HSE06 gives CuPt2RhO6 [Cmmm] a max abs(m) in Rh atomic spheres of 0.75 Bohr magnetons, a max abs(m) in Cu atomic spheres of 0.74 Bohr magnetons and a max abs(m) in O atomic spheres of 0.12 Bohr magnetons.
r2SCAN gives Ba3Pd3Ga8 [Immm] a distance between the nearest palladium and gallium atoms of 2.51 angstrom, a distance between the nearest barium and palladium atoms of 3.22 angstrom and a distance between the nearest barium and gallium atoms of 3.37 angstrom.
r2SCAN predicts that NaTlCdF6 [P42nm] has a Tl 6s electron count per atom (filled states) of 0.6, a VBM-referenced center of mass of the occupied Tl 6s partial DOS of -4.58 eV, a Tl 6p electron count per atom (filled states) of 0.5, a VBM-referenced center of mass of the occupied Tl 6p partial DOS of -2.31 eV, a Cd 4d electron count per atom (filled states) of 9.9 and a VBM-referenced center of mass of the occupied Cd 4d partial DOS of -4.57 eV.
r2SCAN gives Pd6SnBi2 [I4mm] an average Bader charge of Pd of -0.30 e, an average Bader charge of Sn of 0.86 e and an average Bader charge of Bi of 0.46 e.